crystal & functional & remark & ΔE‡ from the separately adsorbed reactants [eV] \\
\hline
step in which adsorbed MoO$_2$(CH$_3$)I and adsorbed H react to give adsorbed MoO$_2$I and adsorbed CH$_4$ on Mo(110) & optB88-vdW//rev-vdW-DF2 & the same calculation in rev-vdW-DF2 missed its lab check; the saddle is only one stage's, and another may be higher; DFT didn't follow the whole path & 0.68 \\
step in which adsorbed CH$_3$OH and adsorbed O react to give adsorbed CH$_3$O and adsorbed OH on Ru(0001) & rev-vdW-DF2 & this method missed its lab check & 0.47 \\